Computed values

| crystal | theory | remark | thermochemical threshold energy at 0 K [eV] |
|---|---|---|---|
| gas-phase ion-pair formation e⁻ + SiCpMe → SiMe⁺ + Cp⁻ + e⁻ | r2SCAN-D4//ωB97X-D3(BJ) | not checked against measurements | 8.40 |
| gas-phase ion-pair formation e⁻ + Si(nPr)(OMe) → Si(nPr)⁺ + OCH3⁻ + e⁻ | CCSD(T)//ωB97X-D3(BJ) | not checked against measurements | 9.90 |
| gas-phase dissociative electron attachment e⁻ + MgCl(OEt) → Mg(OEt)⁻ + Cl | ωB97M-V//ωB97X-D3(BJ) | not checked against measurements | 3.60 |
| the gas-phase ion-pair formation e⁻ + Sn(NCO)4 → Sn(NCO)3⁺ + NCO⁻ + e⁻ | PBE0-D3(BJ)//ωB97X-D3(BJ) | not checked against measurements | 8.65 |